Calculated properties

With r2SCAN, we obtain for ZnGaPS (R3m) (at 300 K) a median heat-carrier MFP of 410 nm, a median group velocity v_g of the heat carriers of 3.2 km s⁻¹ and a median relaxation time of heat-carrying phonons of 130 ps.